First-principles data

Sn2PO4 (space group C2) by r2SCAN+rVV10 -> daylight through a 10 nm film 77 %
CaPtN (space group P42/mmc, no. 131) by DFT-r2SCAN -> daylight through a 10 nm film 57 %
Sr2SnAs2 (space group P4/mbm, no. 127) by r2SCAN+rVV10 -> daylight through a 10 nm film 44 %
Sc4SnC2As (space group P-6m2, no. 187) by DFT-r2SCAN -> daylight through a 10 nm film 28 %
SrPF (space group Cmcm, no. 63) by DFT-r2SCAN -> daylight through a 10 nm film 83 %
YPS (space group P4/nmm, no. 129) by DFT-r2SCAN -> daylight through a 10 nm film 53 %
Mg2SbN (space group R-3m, no. 166) by DFT-r2SCAN -> daylight through a 10 nm film 41 %
Sr2In2Bi2P (space group C2/m) by r2SCAN+rVV10 -> daylight through a 10 nm film 32 %
Ca2RhIrN2 (space group Pmmm, no. 47) by DFT-r2SCAN -> daylight through a 10 nm film 51 %
MgSc2Nb3N6 (space group C2/m, no. 12) by DFT-r2SCAN -> daylight through a 10 nm film 44 %
SrPdP2 (space group Cmcm, no. 63) by DFT-r2SCAN -> daylight through a 10 nm film 47 %
Y2SnN (space group P63/mmc, no. 194) by DFT-r2SCAN -> daylight through a 10 nm film 30 %
BiOTeSe2 (space group P4/nmm, no. 129) by DFT-r2SCAN -> daylight through a 10 nm film 35 %
Sc2GeN (space group R-3m, no. 166) by DFT-r2SCAN -> daylight through a 10 nm film 29 %
SrAu2Ga (space group R-3m, no. 166) by DFT-r2SCAN -> daylight through a 10 nm film 47 %
Ca2Au2Bi (space group P4/mbm) by r2SCAN+rVV10 -> daylight through a 10 nm film 38 %
BaAuSi (space group P-6m2, no. 187) by DFT-r2SCAN -> daylight through a 10 nm film 38 %
Mg2Pd2In (space group Immm) by DFT-r2SCAN -> daylight through a 10 nm film 41 %
YIrH5 (space group Immm, no. 71) by DFT-r2SCAN -> daylight through a 10 nm film 69 %
Sr2PdZn3 (space group Fmmm, no. 69) by DFT-r2SCAN -> daylight through a 10 nm film 39 %
Sr2NiPdP2 (space group P-6m2, no. 187) by DFT-r2SCAN -> daylight through a 10 nm film 46 %
BaNiBiAs (space group P4/nmm, no. 129) by r2SCAN+rVV10 -> daylight through a 10 nm film 49 %
Hg2SiF5 (space group Cm, no. 8) by r2SCAN+rVV10 -> daylight through a 10 nm film 85 %
Ba2Pd2SbAs (space group P-6m2, no. 187) by r2SCAN+rVV10 -> daylight through a 10 nm film 45 %